Computed values

When Sn₄AuRh [P4/mmm] is calculated with r²SCAN, the magnetic moment per atom is 0.00 Bohr magnetons per atom. We ran GGA-PBEsol on Zr4Si5Se3 [P4mm] and found that its mass per unit volume is 5.79 g/cm³, its E_hull (compound itself excluded from the hull) is 96 meV atom⁻¹ and its DOS at the Fermi level is 0.30 per eV per atom. When TaLaCa₂O₆ [R3] is calculated with r²SCAN, the mass per unit volume is 5.90 g/cm³ and the cohesive energy is 6.74 eV atom⁻¹. When ordered Zr₀.₈Ti₀.₂C [R-3m] is calculated with r²SCAN, the formation energy from the elements is -0.96 eV atom⁻¹.